compound; space group; system; functional; remark; lowest stable charge [e]
o-hafnium dioxide; Pca2_1; nearest-neighbor Al_Hf–Ti_Hf pair; HSE06; "Al_Hf–Ti_Hf(-8) may not be converged; some electrons of Al_Hf–Ti_Hf(-8) may be the host's own; shallow levels aren't counted"; -8
corundum (aluminium oxide); -; nearest-neighbor C_Al–Hf_Al pair; HSE06; "C_Al–Hf_Al(-4) can rearrange into a lower defect; C_Al–Hf_Al(-4) has rearranged away from the named sites; the host may rearrange around C_Al–Hf_Al(-4); C_Al–Hf_Al(-4) may not be converged; shallow levels aren't counted"; -4